DFT results

compound  symmetry  system  method  remark  result  experimental value
CsKSe(110) surface  F-43m, cubic  11.3 Å thick  AM05  -  electron affinity χ 1.39 eV  -
BaO6PbTi2  P4mm, tetragonal  neutral missing Ti atom (VTi), calculated in a cell of 30 atoms  hybrid DFT (HSE06)  doubtful  calculated maximum bandgap in the neighbourhood of the Fermi energy 1.397 eV  -
C54 titanium disilicide(010) surface  Fddd, orthorhombic  12.3 Å thick  DFT (PBE)  -  vacuum work function 4.58 eV  TiSi2 (Fddd): work function 4 eV (approximate mid-value of reported values)
InLa12Mg2Pb  P1, triclinic  -  DFT (r2SCAN)  -  atomic volume 33.9 Å³/atom  -
Ni4Al3Sn  Im-3m  neutral Al-on-Ni antisite, 32-atom cell, from the pure elements  PET-OMat-S (machine-learned potential)  -  E_form 1.91 eV  -
N3Nb2Ta  Amm2, orthorhombic  W substitutional on Ta (WTa), 11.1% W doping  DFT (r2SCAN)  -  DOS within ~0.4 eV of EF 0.066 states/eV per atom  -
S3SeSnTi  P3m1, trigonal  neutral Se-on-Sn antisite defect (SeSn), relative to the pure elements, supercell of 24 atoms  r2SCAN+D3(BJ)  -  E_form 2.03 eV  -
O2PbSn  P21/m, monoclinic  two-dimensional (2D) nanosheet, N = 2 layers  rev-vdW-DF2  -  electron affinity χ 3.01 eV  -
CoO4SrY  I4mm, tetragonal  -  r2SCAN+rVV10  doubtful: it includes the strain energy of another functional's geometry  E_f -2.79 eV atom⁻¹  -
GaInTe5  I-4, tetragonal  -  DFT (PBEsol)  doubtful  mean clamped-ion dielectric constant 16.45; n∞ (orientational average) 4.055  -
ferroelectric lithium tantalate  -  -  PBE0@PBE  -  calculated bandgap energy 6.27 eV  band gap 4.8 eV
rock-salt titanium nitride(110) surface  -  10.5 Å thick  DFT (PBE)  -  surface energy γ 2.66 J m-2  -
In5GaAl4Sb10  Pm  -  DFT (PBEsol)  -  E_f -0.07 eV atom⁻¹  -
cesium tetrafluorobromate  C2/m, monoclinic  Se substitutional on Br (SeBr) (site 2 of 2), 1 out of 4  PET-OMat-S (machine-learned potential)  -  substitutional energy -1.53 eV  -
MoN2Nb  P-6m2, hexagonal  -  DFT (PBE)  -  unit-cell parameter a 2.958 angstrom; c-axis lattice parameter 5.505 angstrom  -
ordered In0.5Ga0.5Se  P3m1, trigonal  two-dimensional (2D) nanosheet, N = 2 layers  r2SCAN+D3(BJ)  doubtful  ionization energy 6.03 eV  -